Relaxed structures from a DFT study of these cases:
- an O vacancy with added F near the interface of Al2O3 on 4H-SiC(0001)
- an O vacancy near the interface of Al2O3 on 4H-SiC(0001)

They can include metastable forms and reference structures, such as a clean host or a free molecule. Learned potentials proposed many of the starting structures, and made any amorphous part.

A periodic cell (Al50C75FH4O80Si75, net moment 1 μB), relaxed in HSE06:
285
Lattice="11.0974 0 0 -0.4268 11.0892 0 0.2194 0.2714 24.2736" pbc="T T T"
C 8.173 0.783 0.125
C 10.324 3.065 0.215
C 7.312 3.734 0.211
C 4.28 4.425 0.178
C 6.482 6.643 0.227
C 0.433 8.19 0.214
C 5.582 9.613 0.183
C 0.052 0.073 0.29
C 5.173 1.504 0.316
C 3.426 7.502 0.27
C 8.677 8.897 0.251
C 2.584 10.465 0.269
C 2.213 2.322 0.37
C 1.288 5.217 0.357
C 9.458 5.963 0.423
Si 6.482 0.251 0.806
Si 8.605 2.507 0.789
Si 5.607 3.257 0.843
Si 4.736 6.178 0.768
Si 6.892 8.387 0.791
Si 0.458 1.825 0.879
Si 7.729 5.436 0.901
Si 1.702 6.997 0.863
Si 3.918 9.195 0.901
Si 0.873 9.884 0.884
Si 8.998 10.666 0.856
Si 3.489 1.058 0.982
Si 2.634 4.04 1
Si 10.705 4.724 1.045
Si 9.91 7.683 0.99
C 6.473 0.284 2.721
C 8.605 2.51 2.718
C 5.607 3.258 2.747
C 4.739 6.214 2.703
C 6.91 8.426 2.709
C 3.477 1.046 2.825
C 0.497 1.791 2.772
C 2.623 4.013 2.844
C 7.736 5.46 2.784
C 1.756 6.953 2.769
C 9.885 7.692 2.84
C 3.894 9.192 2.773
C 0.921 9.912 2.771
C 9.027 10.654 2.751
C 10.725 4.729 2.875
Si 1.761 0.545 3.413
Si 9.876 1.291 3.385
Si 6.898 2.017 3.357
Si 3.919 2.777 3.43
Si 9.003 4.226 3.422
Si 6.023 4.985 3.383
Si 3.053 5.747 3.412
Si 8.164 7.193 3.403
Si 5.191 7.937 3.354
Si 2.193 8.678 3.406
Si 10.308 9.427 3.409
Si 7.321 10.15 3.371
Si 4.349 10.898 3.408
Si 0.916 3.499 3.454
Si 0.067 6.465 3.454
C 1.771 0.545 5.299
C 9.884 1.293 5.281
C 6.895 2.021 5.263
C 3.915 2.767 5.311
C 0.925 3.5 5.328
C 9.021 4.242 5.302
C 6.032 4.989 5.28
C 3.057 5.733 5.304
C 0.072 6.463 5.329
C 8.169 7.204 5.293
C 5.189 7.94 5.264
C 2.203 8.677 5.298
C 10.317 9.426 5.29
C 7.322 10.152 5.267
C 4.339 10.897 5.292
Si 6.473 0.295 5.901
Si 3.483 1.036 5.918
Si 0.494 1.774 5.928
Si 8.596 2.521 5.904
Si 5.629 3.261 5.91
Si 2.635 4.002 5.931
Si 10.734 4.734 5.935
Si 7.742 5.479 5.914
Si 4.765 6.222 5.918
Si 1.779 6.956 5.939
Si 9.881 7.702 5.918
Si 6.891 8.436 5.912
Si 3.912 9.171 5.917
Si 0.925 9.908 5.923
Si 9.031 10.65 5.895
C 6.472 0.294 7.786
C 3.486 1.037 7.799
C 0.504 1.774 7.812
C 8.6 2.53 7.781
C 5.637 3.266 7.796
C 2.64 3.997 7.816
C 10.741 4.735 7.817
C 7.758 5.488 7.795
C 4.77 6.222 7.808
C 1.782 6.948 7.822
C 9.887 7.705 7.795
C 6.89 8.437 7.8
C 3.909 9.174 7.813
C 0.932 9.9 7.808
C 9.038 10.648 7.768
Si 8.19 0.796 8.378
Si 5.199 1.537 8.41
Si 2.219 2.27 8.443
Si 10.307 3.002 8.424
Si 7.34 3.776 8.435
Si 4.353 4.492 8.431
Si 1.355 5.221 8.448
Si 9.462 5.987 8.433
Si 6.482 6.709 8.446
Si 3.488 7.449 8.449
Si 0.495 8.176 8.444
Si 8.598 8.932 8.421
Si 2.632 10.41 8.447
Si 10.746 11.129 8.419
Si 5.615 9.662 8.459
C 8.214 0.807 10.232
C 5.199 1.556 10.289
C 10.302 2.997 10.307
C 4.358 4.486 10.326
C 9.483 6.006 10.305
C 6.492 6.704 10.331
C 3.477 7.44 10.347
C 0.504 8.163 10.34
C 8.592 8.945 10.3
C 10.758 11.118 10.301
C 2.23 2.275 10.358
C 7.354 3.8 10.352
C 1.359 5.202 10.35
C 5.601 9.664 10.38
C 2.629 10.424 10.359
Si 6.516 0.337 10.875
Si 0.498 1.763 10.891
Si 8.585 2.508 10.881
Si 5.659 3.266 10.9
Si 2.656 4.001 10.937
Si 10.72 4.732 10.928
Si 4.79 6.218 10.934
Si 0.919 9.884 10.949
Si 9.028 10.668 10.869
Si 3.523 1.059 10.96
Si 7.816 5.543 11.02
Si 1.77 6.914 10.957
Si 9.873 7.731 10.95
Si 6.895 8.425 10.987
Si 3.876 9.159 10.969
H 0.511 1.712 12.367
H 4.758 6.19 12.424
O 8.443 2.453 12.547
O 10.626 4.684 12.512
O 9.059 10.763 12.507
O 3.673 1.134 12.65
O 5.655 3.204 12.577
O 2.811 4.022 12.621
O 1.816 6.851 12.623
O 9.747 7.915 12.605
O 6.923 8.262 12.581
O 3.599 9.19 12.624
O 0.855 9.694 12.597
O 8.046 5.691 12.655
F 5.557 10.939 12.957
Al 8.125 7.431 13.55
Al 4.088 2.981 13.553
Al 9.387 4.174 13.643
Al 3.975 10.735 13.553
Al 9.52 1.091 13.71
Al 1.964 8.462 13.661
Al 10.118 9.473 13.665
Al 6.93 2.486 13.804
Al 2.527 5.425 13.931
O 10.304 2.651 14.125
O 10.391 11.141 14.421
O 7.896 1.058 14.563
O 7.776 3.838 14.597
O 8.679 8.916 14.605
O 5.196 2.08 14.662
O 3.935 4.444 14.719
O 2.817 7.091 14.734
O 2.652 10.124 14.669
O 0.441 8.841 14.788
O 1.955 1.614 14.913
Al 0.983 11.004 14.923
O 1.259 4.532 14.965
O 9.781 5.284 15.039
Al 0.676 2.783 15.062
O 7.616 6.843 15.231
O 4.998 10.645 15.337
Al 7.982 5.186 15.734
Al 6.658 11.24 15.798
Al 0.143 5.485 15.99
Al 4.754 1.33 16.214
Al 8.125 8.408 16.213
Al 3.743 9.667 16.206
Al 4.434 4.387 16.411
Al 2.799 7.175 16.492
O 10.9 2.41 16.636
O 0.934 6.912 16.612
Al 0.325 8.629 16.616
O 0.498 10.677 16.671
O 6.219 4.403 16.77
O 6.401 1.418 16.927
O 4.476 8.041 16.852
O 2.249 8.896 16.906
O 7.346 10.04 16.878
O 4.04 2.76 17.095
O 3.352 11.196 17.125
O 9.667 8.46 17.171
O 8.907 5.111 17.315
O 3.235 5.541 17.256
Al 0.155 0.975 17.589
O 0.354 4.705 17.644
Al 6.822 2.983 17.716
O 7.26 7.467 17.703
Al 10.025 3.595 17.772
Al 1.813 10.452 17.936
O 8.504 2.684 18.132
Al 5.604 7.801 18.214
O 1.751 1.116 18.436
Al 1.894 5.142 18.425
Al 8.627 6.52 18.359
Al 3.264 2.055 18.513
O 9.569 11.241 18.541
O 0.544 9.083 18.662
Al 7.117 10.338 18.679
O 5.521 9.514 18.871
Al 9.865 9.085 19.009
O 10.625 2.609 19.231
O 2.393 3.527 19.179
Al 9.113 1.489 19.423
O 6.136 3.479 19.376
O 9.805 7.257 19.436
O 2.656 10.009 19.398
O 4.579 1.192 19.493
O 5.347 6.478 19.522
O 7.348 0.828 19.566
O 8.149 9.298 19.621
O 1.691 6.42 19.682
Al 4.281 10.479 19.681
O 8.118 5.532 19.753
Al 6.463 5.134 19.949
Al 1.756 8.408 19.858
Al 1.029 2.801 20.087
Al 5.897 2.059 20.46
O 3.363 8.124 20.611
Al 9.42 6.288 20.925
O 10.181 9.717 20.942
O 1.508 1.357 21.069
Al 4.416 6.895 21.073
O 9.605 1.174 21.213
O 0.694 4.15 21.179
Al 1.504 5.789 21.422
Al 8.504 9.187 21.418
O 4.503 10.317 21.441
Al 11.137 0.266 21.505
O 1.349 9.069 21.541
O 4.42 2.551 21.622
O 3.423 5.465 21.607
O 11.018 6.827 21.733
O 8.277 7.397 21.719
O 7.197 2.344 21.794
O 6.449 5.151 21.784
O 5.725 7.876 21.858
O 9.251 4.685 22.002
Al 3.014 9.327 22.044
O 7.262 10.36 21.98
Al 2.983 1.44 22.133
Al 8.246 0.945 22.387
Al 7.658 3.958 22.518
Al 5.743 9.593 22.493
Al 3.94 4.06 22.624
Al 6.881 6.784 22.574
Al -0.012 8.499 22.55
Al 10.847 4.194 22.721
O 2.753 10.957 23.044
O 3.532 8.05 23.132
O 9.363 9.129 23.126
O 0.372 0.322 23.153
O 2.61 2.811 23.191
O 1.23 5.249 23.217
H 5.367 1.771 23.497
H 9.728 6.279 23.609

A periodic cell (Al50C75FH4O80Si75, charge -1), relaxed in HSE06:
285
Lattice="11.0974 0 0 -0.4268 11.0892 0 0.2194 0.2714 24.2736" pbc="T T T"
C 8.175 0.772 0.124
C 10.332 3.052 0.197
C 7.325 3.731 0.198
C 4.287 4.422 0.173
C 6.485 6.639 0.222
C 0.441 8.188 0.194
C 8.68 8.891 0.245
C 5.582 9.607 0.179
C 0.054 0.062 0.295
C 5.181 1.503 0.315
C 1.292 5.206 0.327
C 3.433 7.501 0.285
C 2.594 10.461 0.267
C 2.22 2.315 0.363
C 9.463 5.961 0.408
Si 6.485 0.246 0.799
Si 8.613 2.501 0.775
Si 5.617 3.258 0.832
Si 4.742 6.176 0.763
Si 1.704 6.991 0.844
Si 6.894 8.386 0.782
Si 0.465 1.818 0.869
Si 7.737 5.434 0.889
Si 3.921 9.196 0.903
Si 0.88 9.879 0.875
Si 9 10.661 0.854
Si 3.495 1.057 0.976
Si 2.638 4.039 0.984
Si 10.709 4.718 1.015
Si 9.918 7.681 0.973
C 6.477 0.294 2.715
C 8.61 2.52 2.708
C 5.615 3.272 2.735
C 4.744 6.223 2.697
C 6.915 8.435 2.701
C 9.028 10.662 2.746
C 3.482 1.059 2.817
C 0.499 1.8 2.762
C 2.624 4.027 2.83
C 7.742 5.469 2.774
C 1.757 6.96 2.754
C 9.891 7.701 2.826
C 3.898 9.204 2.772
C 0.924 9.919 2.764
C 10.729 4.737 2.855
Si 6.902 2.031 3.346
Si 5.196 7.947 3.343
Si 1.764 0.558 3.398
Si 9.878 1.302 3.375
Si 3.924 2.796 3.411
Si 0.918 3.512 3.44
Si 9.009 4.236 3.41
Si 6.029 5 3.375
Si 3.055 5.762 3.4
Si 0.071 6.474 3.441
Si 8.171 7.203 3.389
Si 2.195 8.687 3.393
Si 10.308 9.437 3.397
Si 7.324 10.161 3.363
Si 4.353 10.912 3.397
C 5.194 7.961 5.248
C 1.771 0.572 5.281
C 9.882 1.317 5.272
C 6.896 2.05 5.252
C 3.918 2.804 5.287
C 0.925 3.526 5.315
C 9.023 4.264 5.295
C 6.035 5.018 5.273
C 3.058 5.763 5.292
C 0.075 6.486 5.318
C 8.176 7.224 5.279
C 2.202 8.7 5.282
C 10.311 9.449 5.277
C 7.324 10.176 5.259
C 4.341 10.924 5.276
Si 6.475 0.325 5.883
Si 3.486 1.076 5.885
Si 0.492 1.8 5.913
Si 8.596 2.545 5.9
Si 5.628 3.295 5.898
Si 2.637 4.036 5.915
Si 10.735 4.76 5.928
Si 7.746 5.505 5.907
Si 4.764 6.252 5.914
Si 1.78 6.986 5.936
Si 9.884 7.726 5.909
Si 6.896 8.455 5.894
Si 3.917 9.193 5.891
Si 0.92 9.933 5.898
Si 9.031 10.678 5.89
C 6.474 0.336 7.762
C 3.49 1.097 7.751
C 0.497 1.811 7.793
C 8.594 2.56 7.784
C 5.631 3.314 7.786
C 2.637 4.045 7.794
C 10.738 4.772 7.809
C 7.759 5.522 7.79
C 4.765 6.265 7.805
C 1.78 6.992 7.823
C 9.889 7.742 7.786
C 6.896 8.465 7.774
C 3.916 9.209 7.771
C 0.925 9.94 7.769
C 9.037 10.689 7.77
Si 8.181 0.829 8.384
Si 5.2 1.583 8.376
Si 2.21 2.321 8.406
Si 10.302 3.041 8.419
Si 7.334 3.816 8.438
Si 4.343 4.54 8.433
Si 1.351 5.261 8.446
Si 9.464 6.027 8.433
Si 6.479 6.746 8.436
Si 0.495 8.228 8.437
Si 8.599 8.967 8.412
Si 5.62 9.696 8.411
Si 2.636 10.46 8.366
Si -0.345 11.168 8.412
Si 3.488 7.506 8.463
C 2.632 10.515 10.203
C 8.176 0.834 10.261
C 5.211 1.6 10.252
C 2.212 2.342 10.3
C 10.285 3.034 10.299
C 4.341 4.541 10.334
C 1.347 5.251 10.342
C 9.483 6.06 10.308
C 6.485 6.75 10.317
C 0.505 8.241 10.338
C 8.596 8.984 10.287
C 5.637 9.712 10.299
C 10.76 11.162 10.305
C 7.341 3.847 10.356
C 3.479 7.532 10.366
Si 6.472 0.344 10.809
Si 3.502 1.119 10.855
Si 0.498 1.816 10.879
Si 8.567 2.546 10.887
Si 5.638 3.314 10.911
Si 2.636 4.044 10.947
Si 10.709 4.772 10.933
Si 4.774 6.288 10.947
Si 1.768 6.98 10.941
Si 0.999 9.961 10.902
Si 9.031 10.697 10.877
Si 7.807 5.595 11.01
Si 9.882 7.792 10.952
Si 6.896 8.471 10.959
Si 3.91 9.329 11.002
F 6.446 0.426 12.433
H 0.52 1.79 12.356
H 4.779 6.248 12.431
O 3.565 1.133 12.529
O 8.383 2.426 12.533
O 10.566 4.68 12.513
O 1.287 9.898 12.544
O 9.064 10.767 12.516
O 5.6 3.167 12.567
O 2.757 3.946 12.63
O 8.024 5.75 12.647
O 1.701 6.829 12.563
O 9.756 7.995 12.606
O 6.92 8.328 12.556
Al 3.055 10.337 13.108
Al 4.043 2.753 13.554
Al 8.068 7.454 13.561
Al 9.484 1.085 13.717
Al 9.307 4.222 13.653
Al 6.885 2.424 13.83
Al 10.062 9.465 13.767
Al 1.843 7.932 13.906
O 3.389 8.776 14.037
O 10.171 2.668 14.144
Al 2.454 5.026 14.108
O 10.444 11.143 14.391
O 7.91 1.009 14.6
O 5.255 1.967 14.631
O 7.706 3.849 14.566
O 8.618 8.93 14.634
O 0.378 8.655 14.73
O 3.893 4.191 14.769
O 2.678 10.871 14.801
O 1.834 1.928 14.894
O 2.585 6.602 14.867
Al 1.431 0.25 15.007
O 9.702 5.327 15.04
O 1.062 4.502 15.082
Al 0.446 2.856 15.165
O 7.559 6.848 15.229
Al 3.7 9.497 15.643
O 5.099 10.559 15.619
Al 7.886 5.17 15.76
Al 6.709 11.203 15.886
Al 0.008 5.517 16.114
Al 4.787 1.147 16.156
Al 8.099 8.383 16.248
Al 4.454 4.308 16.439
Al 2.792 7.055 16.557
Al 0.332 8.613 16.603
O 10.751 2.333 16.698
O 2.277 8.92 16.678
O 0.485 10.717 16.657
O 6.269 4.428 16.775
O 0.894 6.899 16.751
O 4.432 7.814 16.826
O 6.451 1.4 16.947
O 7.443 10.013 16.944
O 4.213 2.713 17.117
O 9.669 8.428 17.156
O 3.677 0.332 17.301
O 8.94 5.108 17.309
O 3.222 5.41 17.286
Al 11.208 0.935 17.682
Al 6.767 2.949 17.732
O 0.318 4.636 17.712
O 7.259 7.426 17.705
Al 9.975 3.555 17.861
Al 1.871 10.402 17.853
O 8.45 2.693 18.244
Al 5.57 7.73 18.16
Al 3.318 1.847 18.376
Al 1.909 5.006 18.442
Al 8.632 6.502 18.368
O 1.659 1.074 18.558
O 0.563 9.044 18.598
O 9.538 11.158 18.598
Al 7.115 10.266 18.712
O 5.528 9.427 18.859
Al 9.868 9.068 18.995
O 2.444 3.403 19.121
O 10.61 2.52 19.266
O 2.703 9.857 19.299
O 6.118 3.445 19.401
O 9.823 7.232 19.432
Al 9.079 1.435 19.467
O 5.354 6.424 19.513
O 7.34 0.751 19.61
O 4.581 1.121 19.581
O 8.15 9.223 19.645
Al 4.29 10.419 19.635
O 1.707 6.34 19.657
O 8.13 5.504 19.755
Al 1.754 8.357 19.835
Al 6.474 5.092 19.946
Al 1.1 2.65 20.006
Al 5.891 2.016 20.474
O 3.306 8.027 20.67
Al 9.448 6.258 20.918
Al 4.43 6.839 21.039
O 10.186 9.66 20.951
O 1.531 1.286 21.115
O 0.76 4.052 21.139
O 9.61 1.106 21.241
Al 1.534 5.72 21.381
Al 8.503 9.141 21.424
O 4.489 10.234 21.412
O 1.346 9.108 21.511
Al 10.732 11.302 21.512
O 3.449 5.416 21.6
O 4.458 2.527 21.66
O -0.04 6.806 21.708
O 8.301 7.348 21.737
O 7.219 2.309 21.797
O 6.476 5.113 21.786
O 5.726 7.82 21.848
O 9.295 4.639 21.981
Al 3.01 9.291 22.035
O 7.252 10.306 21.996
Al 3.021 1.414 22.122
Al 8.243 0.895 22.39
Al 7.693 3.925 22.5
Al -0.004 8.491 22.513
Al 5.723 9.539 22.484
Al 3.959 4.029 22.622
Al 6.889 6.744 22.568
Al 10.896 4.114 22.67
O 2.783 10.94 23.049
O 9.362 9.11 23.125
O 0.362 0.274 23.164
O 2.625 2.787 23.188
O 1.243 5.209 23.189
O 3.559 8.068 23.158
H 5.375 1.772 23.496
H 9.736 6.266 23.594

A periodic cell (Al50C75H4O81Si75), relaxed in r2SCAN:
285
Lattice="11.0974 0 0 -0.4268 11.0892 0 0.2194 0.2714 24.2736" pbc="T T T"
C 8.177 0.759 0.125
C 10.335 3.035 0.187
C 7.327 3.719 0.189
C 4.289 4.411 0.166
C 6.486 6.628 0.213
C 0.443 8.175 0.193
C 5.583 9.595 0.174
C 0.055 0.045 0.303
C 5.183 1.488 0.31
C 1.295 5.193 0.331
C 3.433 7.487 0.286
C 8.678 8.878 0.252
C 2.595 10.446 0.282
C 2.221 2.302 0.368
C 9.464 5.949 0.401
Si 6.487 0.232 0.792
Si 8.615 2.488 0.763
Si 5.62 3.246 0.817
Si 4.745 6.162 0.751
Si 1.705 6.979 0.837
Si 6.892 8.372 0.773
Si 0.466 1.804 0.861
Si 7.738 5.423 0.876
Si 3.926 9.181 0.898
Si 0.881 9.862 0.874
Si 8.999 10.648 0.851
Si 3.499 1.044 0.971
Si 2.643 4.025 0.977
Si 10.709 4.703 1.002
Si 9.92 7.667 0.966
C 6.479 0.278 2.717
C 8.613 2.504 2.705
C 5.617 3.254 2.731
C 4.747 6.208 2.696
C 6.916 8.42 2.702
C 3.486 1.042 2.817
C 0.502 1.782 2.761
C 2.628 4.01 2.828
C 10.73 4.721 2.846
C 7.745 5.455 2.769
C 1.759 6.945 2.755
C 9.893 7.686 2.826
C 3.902 9.187 2.775
C 0.928 9.902 2.769
C 9.031 10.645 2.75
Si 6.906 2.015 3.34
Si 5.2 7.931 3.339
Si 1.768 0.541 3.395
Si 9.88 1.286 3.37
Si 3.927 2.777 3.407
Si 0.92 3.495 3.43
Si 9.011 4.22 3.402
Si 6.033 4.982 3.364
Si 3.058 5.744 3.39
Si 0.072 6.457 3.432
Si 8.173 7.188 3.385
Si 2.2 8.671 3.391
Si 10.312 9.421 3.397
Si 7.327 10.145 3.36
Si 4.357 10.896 3.396
C 1.777 0.552 5.287
C 9.886 1.298 5.274
C 6.901 2.03 5.254
C 3.921 2.779 5.294
C 0.928 3.507 5.311
C 9.026 4.245 5.293
C 6.041 4.995 5.268
C 3.062 5.741 5.289
C 0.075 6.467 5.315
C 8.178 7.208 5.285
C 5.201 7.944 5.257
C 2.21 8.681 5.296
C 10.319 9.432 5.289
C 7.33 10.158 5.265
C 4.347 10.904 5.289
Si 6.485 0.308 5.885
Si 3.489 1.053 5.891
Si 0.495 1.783 5.908
Si 8.6 2.526 5.9
Si 5.633 3.273 5.894
Si 2.638 4.013 5.907
Si 10.736 4.74 5.921
Si 7.75 5.485 5.904
Si 4.772 6.225 5.896
Si 1.78 6.96 5.921
Si 9.888 7.707 5.909
Si 6.903 8.441 5.896
Si 3.927 9.174 5.89
Si 0.928 9.917 5.903
Si 9.036 10.662 5.895
C 6.485 0.323 7.776
C 3.494 1.067 7.779
C 0.503 1.791 7.792
C 8.6 2.54 7.787
C 5.637 3.291 7.783
C 2.64 4.02 7.791
C 10.739 4.751 7.804
C 7.762 5.503 7.791
C 4.777 6.233 7.793
C 1.778 6.961 7.817
C 9.894 7.722 7.793
C 6.906 8.451 7.796
C 3.933 9.184 7.814
C 0.938 9.92 7.799
C 9.042 10.67 7.78
Si 8.19 0.814 8.412
Si 5.213 1.568 8.394
Si 2.208 2.304 8.41
Si 10.309 3.021 8.415
Si 7.339 3.793 8.442
Si 4.346 4.509 8.424
Si 1.348 5.227 8.441
Si 9.467 6.004 8.435
Si 6.488 6.723 8.44
Si 3.487 7.436 8.402
Si 0.495 8.197 8.439
Si 8.613 8.951 8.428
Si 5.665 9.703 8.416
Si 2.641 10.441 8.368
Si -0.348 11.157 8.417
C 8.184 0.815 10.282
C 5.212 1.595 10.256
C 2.219 2.314 10.307
C 10.303 3.014 10.288
C 4.337 4.524 10.318
C 1.346 5.22 10.341
C 9.484 6.035 10.309
C 6.488 6.733 10.322
C 3.476 7.451 10.344
C 0.508 8.205 10.35
C 8.602 8.966 10.306
C 2.67 10.456 10.31
C -0.327 11.143 10.308
C 7.345 3.82 10.358
C 5.658 9.724 10.387
Si 3.952 9.184 10.551
Si 3.534 1.132 10.86
Si 0.503 1.801 10.895
Si 8.594 2.528 10.889
Si 5.632 3.309 10.917
Si 10.702 4.744 10.944
Si 1.743 6.928 10.944
Si 0.958 9.923 10.9
Si 9.029 10.684 10.906
Si 6.487 0.42 11.012
Si 2.641 4.027 10.957
Si 7.809 5.562 11.018
Si 4.803 6.231 10.952
Si 9.873 7.758 10.973
Si 6.917 8.439 10.999
H 0.538 1.771 12.371
H 4.755 6.232 12.435
O 3.516 1.118 12.529
O 8.493 2.468 12.535
O 10.555 4.66 12.519
O 1.232 9.89 12.543
O 9.103 10.748 12.543
O 6.455 0.705 12.574
O 5.547 3.261 12.561
O 2.756 3.996 12.643
O 8.005 5.731 12.645
O 1.74 6.801 12.58
O 9.771 7.967 12.62
O 6.922 8.296 12.588
Al 2.762 10.616 13.24
Al 4.073 2.955 13.622
Al 9.262 4.115 13.63
Al 8.078 7.409 13.588
Al 6.829 2.19 13.695
O 3.414 9.013 13.712
Al 9.512 1.088 13.767
Al 1.841 8.059 13.825
Al 10.045 9.47 13.791
Al 2.448 5.215 14.067
O 10.239 2.657 14.157
O 10.444 11.142 14.435
O 7.662 3.746 14.532
O 8.613 8.901 14.641
O 7.974 0.986 14.666
O 5.174 2.024 14.652
O 0.375 8.669 14.718
O 3.895 4.373 14.776
O 2.667 6.814 14.826
O 1.858 2.008 14.937
O 2.514 10.851 14.921
O 9.671 5.268 14.999
O 1.086 4.637 15.064
Al 1.333 0.374 15.173
Al 0.483 2.977 15.179
O 7.547 6.809 15.231
Al 3.724 9.495 15.575
O 5.059 10.616 15.59
Al 7.86 5.102 15.709
Al 6.7 11.201 15.9
Al -0.059 5.561 16.118
Al 4.785 1.214 16.186
Al 8.079 8.367 16.254
Al 4.472 4.39 16.452
Al 2.778 7.116 16.558
Al 0.321 8.633 16.608
O 2.285 8.958 16.645
O 10.775 2.374 16.693
O 0.888 6.925 16.726
O 0.433 10.766 16.748
O 6.293 4.465 16.781
O 4.454 7.882 16.751
O 7.41 9.992 16.947
O 6.443 1.409 16.962
O 4.229 2.793 17.133
O 9.66 8.434 17.15
O 3.642 0.416 17.3
O 8.983 5.13 17.276
O 3.228 5.489 17.287
Al 6.762 2.968 17.73
O 0.331 4.658 17.705
O 7.251 7.422 17.7
Al 11.173 1.015 17.774
Al 9.976 3.585 17.854
Al 1.872 10.448 17.86
Al 5.565 7.758 18.134
O 8.447 2.725 18.259
Al 3.328 1.91 18.388
Al 1.913 5.045 18.438
Al 8.628 6.498 18.356
O 1.66 1.136 18.603
O 0.564 9.046 18.589
O 9.49 11.174 18.614
Al 7.119 10.273 18.72
O 5.521 9.442 18.856
Al 9.866 9.064 18.997
O 2.466 3.454 19.129
O 10.626 2.499 19.235
O 2.703 9.88 19.288
O 6.106 3.452 19.397
O 9.826 7.225 19.421
Al 9.052 1.458 19.485
O 5.343 6.439 19.488
O 7.323 0.761 19.624
O 4.575 1.14 19.58
O 8.138 9.206 19.643
Al 4.291 10.438 19.639
O 8.127 5.493 19.737
O 1.704 6.372 19.655
Al 1.756 8.368 19.828
Al 6.463 5.102 19.929
Al 1.124 2.647 19.988
Al 5.893 2.02 20.474
O 3.32 8.056 20.655
Al 9.452 6.249 20.907
O 10.18 9.669 20.933
Al 4.428 6.851 21.022
O 1.53 1.294 21.127
O 0.755 4.055 21.114
O 9.614 1.135 21.249
Al 1.53 5.727 21.375
Al 8.502 9.132 21.417
O 4.493 10.255 21.416
O 1.345 9.116 21.504
Al 10.733 11.309 21.505
O 3.446 5.428 21.589
O 4.465 2.535 21.659
O -0.041 6.809 21.707
O 8.302 7.337 21.73
O 7.219 2.309 21.8
O 6.469 5.116 21.775
O 5.726 7.831 21.841
O 9.297 4.629 21.971
Al 3.01 9.299 22.032
O 7.262 10.309 21.994
Al 3.029 1.414 22.116
Al 8.246 0.898 22.392
Al 7.69 3.927 22.487
Al 0.001 8.49 22.508
Al 5.731 9.549 22.473
Al 3.957 4.037 22.607
Al 6.884 6.744 22.556
Al 10.901 4.086 22.651
O 2.779 10.937 23.044
O 3.54 8.05 23.144
O 9.368 9.1 23.114
O 2.621 2.789 23.176
O 1.243 5.192 23.176
O -0.065 11.336 23.162
H 5.376 1.752 23.49
H 9.741 6.259 23.587
